MgTiRhGa (space group F-43m, no. 216) by r2SCAN meta-GGA => electronic part of the relative permittivity (ε_el) 21.36
Cr3SbSe6 (space group R-3, no. 148) by r2SCAN+rVV10 (remark: the magnetic order is undecided) => magnetic moment per atom 0.00 μB/atom